Calculated properties

LiYTe2 in P3m1 | PBEsol | theoretical VBM–CBM gap 1.16 eV
CdPd in #51, in the PdAg lattice | LDA (VWN) | theoretical VBM–CBM gap 0.00 eV
GaCo3Sc2 in #166, at p = 2.5 GPa | rVV10 | theoretical VBM–CBM gap 0.00 eV
BaCaW2O8 in I-4 | vdW-DF3-opt2 | theoretical VBM–CBM gap 4.10 eV